First-principles data

Calculations on an O-for-P substitution in zinc-blende indium(III) phosphide (space group #216) (1 × 10²⁰ cm⁻³ neutral defects, each with 1 unpaired spin) with r²SCAN + T-matrix and Boltzmann transport (remark: this method missed its lab check; leaves out scattering by the defect's spin or reorientation) yield a thermal conductivity (lattice part, 200 K) of 61.5 W/m·K, a thermal conductivity (lattice part, 400 K) of 31.2 W/m·K and a thermal conductivity (lattice part, 600 K) of 19.6 W/m·K.
With r²SCAN + T-matrix and Boltzmann transport, we obtain for a B-for-In substitution in bixbyite indium sesquioxide (space group #206) (In site with C2 symmetry, neutral charge state, off-site B resembling an interstitial-vacancy pair, defect concentration 1×10²⁰ cm⁻³) (remark: this method missed its lab check) a thermal conductivity (lattice part, 200 K) of 13.2 W/m·K, a thermal conductivity (lattice part, 400 K) of 7.23 W/m·K and a thermal conductivity (lattice part, 600 K) of 5.23 W/m·K.
As measured, GaN (P63mc) has a thermal conductivity of 2.3 W/(cm K) (wurtzite). Calculations on wurtzite gallium(III) nitride (space group #186) (directionally averaged) with HSE06 (partly with r²SCAN force constants) + Boltzmann transport (3- and 4-phonon and isotope scattering) (remark: only informally compared with measurements) yield a thermal conductivity (lattice part, 200 K) of 401 W/m·K, a thermal conductivity (lattice part, 300 K) of 239 W/m·K, a thermal conductivity (lattice part, 400 K) of 169 W/m·K and a thermal conductivity (lattice part, 600 K) of 105 W/m·K.
With HSE06 (partly with r²SCAN force constants) + T-matrix and Boltzmann transport, we obtain for a Sn-for-Zn substitution in indium gallium zinc oxide (ZnInGaO4) (space group #160) (ordered approximant, 1e20 defects/cc, each with charge +2, excl. free-carrier scattering, directional avg.) (remark: the same calculation in r2SCAN missed its lab check on dopants that give free carriers; the defect's scattering is probably a little low; the real, disordered material conducts heat much less well) a thermal conductivity (lattice part, 200 K) of 36.0 W/m·K, a thermal conductivity (lattice part, 400 K) of 16.0 W/m·K and a thermal conductivity (lattice part, 600 K) of 10.3 W/m·K.
With r²SCAN + T-matrix and Boltzmann transport, we obtain for a C-for-Al substitution in w-aluminum nitride (charge state +1, free-carrier scattering neglected, defect concentration 1 × 10²⁰ cm⁻³, directionally averaged) (remark: this method missed its lab check on dopants that give free carriers; the defect's scattering is probably a little low) a thermal conductivity (lattice part, 200 K) of 440 W/m·K, a thermal conductivity (lattice part, 400 K) of 172 W/m·K and a thermal conductivity (lattice part, 600 K) of 110 W/m·K.
With PBEsol (partly with r²SCAN force constants) + T-matrix and Boltzmann transport, we obtain for S on O's site in MgO (space group Fm-3m) (neutral, 1e20 defects/cm³) (remark: the same calculation in r2SCAN missed its lab check) a thermal conductivity (lattice part, 200 K) of 63.3 W/m·K, a thermal conductivity (lattice part, 400 K) of 31.9 W/m·K and a thermal conductivity (lattice part, 600 K) of 21.0 W/m·K.
In the lab, AlP (F-43m) shows a thermal conductivity of 92 W/(m K) (cubic). Calculations on zinc-blende aluminium phosphide (space group #216) with r²SCAN + Boltzmann transport (3- and 4-phonon and isotope scattering) (remark: only informally compared with measurements) yield a thermal conductivity (lattice part, 200 K) of 192 W/m·K, a thermal conductivity (lattice part, 300 K) of 106 W/m·K, a thermal conductivity (lattice part, 400 K) of 72.7 W/m·K and a thermal conductivity (lattice part, 600 K) of 43.6 W/m·K.
Calculations on an As-for-Al substitution in alpha-aluminium oxide (neutral defects, 1 × 10²⁰ cm⁻³, directionally averaged) with PBEsol (partly with r²SCAN force constants) + T-matrix and Boltzmann transport (remark: the same calculation in r2SCAN missed its lab check) yield a thermal conductivity (lattice part, 200 K) of 46.0 W/m·K, a thermal conductivity (lattice part, 400 K) of 20.7 W/m·K and a thermal conductivity (lattice part, 600 K) of 14.0 W/m·K.